{"formula": "GeSiN2O", "sg": "P2_1, No. 4", "case": "-2% equibiaxial strain in (100)", "xc": "PBE0@PBE", "calculated band gap E_g [eV]": 6.08}
{"formula": "cubic germanium telluride", "xc": "HSE06", "remark": "doubtful: the step to a band edge, which was taken from another method's bands, may not hold here", "calculated band gap E_g [eV]": 0.55, "lab value": "GeTe (R3m): optical gap = 0.8 eV (crystalline, approximate absorption edge, probably Burstein-shifted above the true gap)"}
{"formula": "NbSeTe", "case": "2D sheet", "xc": "HSE03", "calculated band gap E_g [eV]": 0.00}
{"formula": "MoReS4", "sg": "R3m", "xc": "LDA", "calculated band gap E_g [eV]": 0.00}